First-principles data

With DFT (PBEsol), we obtain for Ca₂RhAl₃ (R3̄m) a volume of 19 Å³ per atom. With DFT (PBEsol), we obtain for zinc-blende AlP (+1.2% uniaxial strain along [111]) a volume of 21 Å³ per atom. Calculations on Ag₂Zr₂Zn (I4/mmm) with DFT-LDA yield a volume of 17 Å³ per atom. Calculations on CoS (P4/nmm) with DFT-LDA yield a magnetic moment of 0.0 μB per atom.